- BaSrLaNbO₆ (space group No. 8): PBEsol E_form -3.09 eV per atom